Computed values

Q: What does HSE06 give for ZnS [Cm, no. 8]?
A: The calculated largest E$_g$ near the Fermi energy is 3.335 eV and the calculated electronic gap between occupied and empty levels is 3.335 eV.
Measurements on ZnS (phase not stated) find a band gap of 3.6 eV (bulk).

Q: What does PBEsol give for La$_2$PdNiSb$_2$(11$\bar{2}$0) surface [P$\bar{6}$m2, no. 187] (4.5 Å film)?
A: The calculated band gap E$_g$ is 0.25 eV.

Task: estimate the HISS+SOC result for the point defect $\mathrm{Fe_{Ta}}$ (3-fold site) in Ta$_4$AlC$_3$ MAX phase (12.5% Fe).
Answer: DOS within ~0.4 eV of E$_F$ 0.181 states/eV per atom

Q: What does HSE06 give for the point defect $\mathrm{Si_{As}}$ in Cs$_2$Sr$_2$PAs [P4mm, no. 99] (12.5% Si) (remark: doubtful: differences from other cells or methods may come from unequal k-meshes, smearings or other settings)?
A: The largest atomic spin magnetic moment is 0.475 Bohr magnetons.

Task: estimate the r2SCAN+rVV10 result for D022 NbPd$_3$ [I4/mmm, no. 139].
Answer: DOS within ~0.4 eV of E$_F$ 0.468 states/eV per atom

Task: estimate the r2SCAN+rVV10 result for Ru4Ir4Ni [I4/mmm].
Answer: formation enthalpy 0.00 eV per atom

Q: What does PBEsol+DMFT give for Ti$_2$AlO$_5$(001) surface [Cmcm, no. 63] (4.8 Å film)?
A: The largest long-lived d-shell local moment in the paramagnetic state is 0.371 Bohr magnetons, the largest instantaneous d-electron local moment is 1.272 Bohr magnetons and the quasiparticle mass enhancement is 1.953.

Q: What does r2SCAN+rVV10 give for Hf$_2$NiCu$_3$Al$_2$(11$\bar{2}$0) surface [P3m1, no. 156] (10.4 Å film)?
A: The DOS within ~0.2 eV of E$_F$ is 0.536 states/eV per atom.

Q: What does LDA give for Sc$_2$Al$_3$Ge$_2$(100) surface [C2/m, no. 12] (14.4 Å film) (remark: doubtful: it includes the strain energy of another functional's geometry)?
A: The surface energy is 1.40 J/m2.

Task: estimate the mBEEF result for a thin (10$\bar{1}$0)-oriented layer of Na$_3$Ba$_3$AsSb$_2$ (about 7 Å thick (on the ordered crystal's own axes), with Sr for the outermost Ba).
Answer: conduction band minimum below the vacuum level 3.03 eV

Q: What does HSE12s give for a neutral Cu vacancy (next to 8 Pd and 4 Sn) in Pd2CuSn [Pmmm] (32-atom cell)?
A: The DOS within ~0.4 eV of E$_F$ is 0.356 states/eV per atom.

Task: estimate the MACE-MPA-0+D3(BJ) (machine-learned potential) result for the neutral point defect $\mathrm{Se_{i}}$ in Cd$_6$S$_2$Se$_3$Te [P3m1, no. 156] (48-atom cell, from the pure elements).
Answer: defect formation enthalpy ΔH$_f$ 1.13 eV